First-principles data

nitrogen dangling bond with two N–Si back bonds near the interface between SiO2 and Si3N4, in the amorphous Si3N4, 6.0 Å away from interface 2 / HISS (remark: one site in one model; shallow levels aren't counted) / stable charge state at the a-Si3N4 VBM: 1 e / stable charge state with the Fermi level at the conduction band minimum of a-Si3N4: -1 e